Calculated properties

formula & space group & system & method & electronic DOS in a window of about ±0.2 eV centered on the Fermi energy [states/eV per atom] \\
\hline
trigonal HfTa$_{2}$NbN$_{4}$ & P3m1, trigonal & - & r2SCAN+SOC & 0.204 \\
tetragonal Ta$_{4}$PtNi & P4/mcc, tetragonal & (101) slab, d$_{slab}$ = 7.8 Å & HSE06 & 0.642 \\